First-principles data

r2SCAN run on YMgPd (P-62m) finished: yttrium 4d density of states at the Fermi energy per eV per yttrium atom = 1.41, palladium 4d density of states at the Fermi energy per eV per palladium atom = 0.15